Compound	Symmetry	Case	Theory	Enthalpy relative to the Pmma structure [meV/atom]
orthorhombic HfLaNO2	I212121, No. 24	under 2.5 GPa	DFT-PBEsol	-125.2